ωB97M-V//ωB97X-D3(BJ) gives gaseous ZnMeBr (name: bromo(methyl)zinc) a vertical ionisation energy (VIE) of 10.41 eV.

PBE0-D3(BJ)//ωB97X-D3(BJ) predicts that gaseous MnO(OH)2 (name: dihydroxooxomanganese) (remark: not checked against measurements) has a vertical ionisation energy (VIE) of 10.11 eV, an adiabatic electron affinity EA_ad of 2.16 eV and an anion VDE of 3.01 eV.

CCSD(T)//ωB97X-D3(BJ) predicts that gaseous OsH (name: osmium monohydride) (remark: not checked against measurements) has a vertical ionisation energy (VIE) of 8.14 eV and an adiabatic ionisation potential (AIP) of 8.14 eV.

ωB97M-V//ωB97X-D3(BJ) gives gaseous GeH2(SiH3) (name: dihydrido(silyl)germanium) (remark: not checked against measurements) a vertical ionisation energy (VIE) of 8.11 eV, an adiabatic ionisation potential (AIP) of 7.41 eV, an EA (vertical) of 1.21 eV, an adiabatic electron affinity EA_ad of 2.00 eV and an anion VDE of 2.64 eV.

r²SCAN-D4//ωB97X-D3(BJ) gives gaseous Al(NH2) (name: amidoaluminium) (remark: this method's mean absolute error is over its lab check's limit) a vertical ionisation energy (VIE) of 8.27 eV.

r²SCAN-D4//ωB97X-D3(BJ) gives gaseous ZnClBr (name: bromochlorozinc) (remark: this method's mean absolute error is over its lab check's limit) a vertical ionisation energy (VIE) of 10.61 eV.

B2GP-PLYP-D3(BJ)//ωB97X-D3(BJ) predicts that gaseous Cu(O2CH)2 (name: bis(formato)copper) (remark: not checked against measurements) has a vertical ionisation energy (VIE) of 9.86 eV and an adiabatic ionisation potential (AIP) of 9.58 eV.

PBE0-D3(BJ)//ωB97X-D3(BJ) gives gaseous AlEt2Cl (name: chlorodiethylaluminium) a vertical ionisation energy (VIE) of 9.11 eV and an adiabatic ionisation potential (AIP) of 8.58 eV.

B2GP-PLYP-D3(BJ)//ωB97X-D3(BJ) gives gaseous HfCl3(OiPr) (name: trichloro(isopropoxo)hafnium) (remark: not checked against measurements) a vertical ionisation energy (VIE) of 11.11 eV, an adiabatic ionisation potential (AIP) of 10.17 eV, an adiabatic electron affinity EA_ad of 0.52 eV and an anion VDE of 1.94 eV.

ωB97M-V//ωB97X-D3(BJ) gives gaseous TaCl2Br (name: bromodichlorotantalum) (remark: not checked against measurements; a ground state's spin is unsure) a vertical ionisation energy (VIE) of 7.75 eV, an adiabatic ionisation potential (AIP) of 7.46 eV, an EA (vertical) of 1.39 eV and an adiabatic electron affinity EA_ad of 1.53 eV.

ωB97M-V//ωB97X-D3(BJ) predicts that gaseous Mo(CO)5 (name: pentacarbonylmolybdenum) (remark: far from the other functionals) has a vertical ionisation energy (VIE) of 8.20 eV and an adiabatic ionisation potential (AIP) of 7.85 eV.

CCSD(T)//ωB97X-D3(BJ) predicts that gaseous PH(tBu) (name: (tert-butyl)hydridophosphorus) (remark: not checked against measurements) has a vertical ionisation energy (VIE) of 8.54 eV, an adiabatic ionization energy (rearranged cation) of 6.76 eV, an EA (vertical) of 1.03 eV, an adiabatic electron affinity EA_ad of 1.12 eV and an anion VDE of 1.13 eV.

PBE0-D3(BJ)//ωB97X-D3(BJ) predicts that gaseous InClI (name: chloroiodoindium) (remark: not checked against measurements) has a vertical ionisation energy (VIE) of 8.54 eV, an adiabatic ionisation potential (AIP) of 7.74 eV and an adiabatic electron affinity EA_ad of 3.20 eV.

ωB97M-V//ωB97X-D3(BJ) predicts that gaseous Ge(SiH3) (name: (silyl)germanium) (remark: not checked against measurements) has a vertical ionisation energy (VIE) of 7.56 eV, an adiabatic ionisation potential (AIP) of 7.44 eV, an EA (vertical) of 1.43 eV, an adiabatic electron affinity EA_ad of 1.56 eV and an anion VDE of 1.64 eV.

r²SCAN-D4//ωB97X-D3(BJ) gives gaseous OsO2F (name: fluorodioxoosmium) (remark: not checked against measurements) a vertical ionisation energy (VIE) of 10.30 eV, an adiabatic ionisation potential (AIP) of 10.15 eV, an EA (vertical) of 2.04 eV, an adiabatic electron affinity EA_ad of 2.29 eV and an anion VDE of 2.57 eV.

r²SCAN-D4//ωB97X-D3(BJ) gives gaseous SnMe(NMe2) (name: (dimethylamido)(methyl)tin) (remark: not checked against measurements) a vertical ionisation energy (VIE) of 7.78 eV, an adiabatic ionisation potential (AIP) of 7.32 eV, an EA (vertical) of 0.32 eV, an adiabatic electron affinity EA_ad of 0.54 eV and an anion VDE of 0.77 eV.

B2GP-PLYP-D3(BJ)//ωB97X-D3(BJ) predicts that gaseous B2Br4 (name: diboron tetrabromide) has a vertical ionisation energy (VIE) of 9.91 eV and an adiabatic ionisation potential (AIP) of 9.44 eV.

B2GP-PLYP-D3(BJ)//ωB97X-D3(BJ) gives gaseous RuBr4 (name: ruthenium tetrabromide) (remark: not checked against measurements) a vertical ionisation energy (VIE) of 8.67 eV and an adiabatic ionisation potential (AIP) of 8.69 eV.

PBE0-D3(BJ)//ωB97X-D3(BJ) predicts that gaseous SnS2 (name: tin disulfide) (remark: not checked against measurements) has a vertical ionisation energy (VIE) of 9.53 eV, an adiabatic ionisation potential (AIP) of 9.52 eV, an EA (vertical) of 1.06 eV, an adiabatic electron affinity EA_ad of 2.32 eV and an anion VDE of 3.05 eV.

PBE0-D3(BJ)//ωB97X-D3(BJ) predicts that gaseous InCl2(OSiMe3) (name: dichloro(trimethylsiloxo)indium) (remark: not checked against measurements) has a vertical ionisation energy (VIE) of 9.87 eV, an adiabatic ionisation potential (AIP) of 8.98 eV, an EA (vertical) of 0.93 eV, an adiabatic electron affinity EA_ad of 2.26 eV and an anion VDE of 3.45 eV.

r²SCAN-D4//ωB97X-D3(BJ) gives gaseous SFCl (name: chlorofluorosulfur) (remark: not checked against measurements) a vertical ionisation energy (VIE) of 9.56 eV and an anion VDE of 3.28 eV.

r²SCAN-D4//ωB97X-D3(BJ) gives gaseous HN3 (name: hydrazoic acid) (remark: this method's mean absolute error is over its lab check's limit) a vertical ionisation energy (VIE) of 10.73 eV.

CCSD(T)//ωB97X-D3(BJ) gives gaseous SiH3(OMe) (name: methoxysilane) (remark: not checked against measurements) a vertical ionisation energy (VIE) of 10.87 eV and an adiabatic ionisation potential (AIP) of 10.29 eV.

r²SCAN-D4//ωB97X-D3(BJ) predicts that gaseous InF3(C2H4) (name: (ethylene)trifluoroindium) (remark: not checked against measurements) has a vertical ionisation energy (VIE) of 11.54 eV, an adiabatic ionization energy (rearranged cation) of 9.98 eV, an EA (vertical) of 0.58 eV, an adiabatic electron affinity EA_ad of 2.05 eV and an anion VDE of 3.26 eV.